PBEsol at r²SCAN's lattice predicts that a magnesium–silicon defect pair (Mg_In–Si_In) in indium phosphide (Cs-symmetric defect, net charge 0) (remark: further local modes may be missing) has a ⟨d(Si–P)⟩ (defect Si, 4 neighbors, 64-site cell, 1 k-point) of 2.318 Å and a ⟨d(Mg–P)⟩ (defect Mg, 4 neighbors, 64-site cell, 1 k-point) of 2.545 Å. r2SCAN gives a magnesium–silicon defect pair (Mg_Ga–Si_Ga) in gallium phosphide (Cs-symmetric defect, net charge 0) a ⟨d(Si–P)⟩ (defect Si, 4 neighbors, 64-site cell, 1 k-point) of 2.278 Å and a total spin moment m_spin of 0 Bohr magnetons.